DFT results

Within r2SCAN meta-GGA, L12 Ni3Fe is found to have a calculated VBM–CBM gap of 0.0 eV.

LiBaSb (space group P-6m2) was studied in r²SCAN+rVV10, where its density equals 4.65 g/cm^3, its ΔE vs. competing phases equals 19 meV per atom and its E_coh equals 3.34 eV atom⁻¹.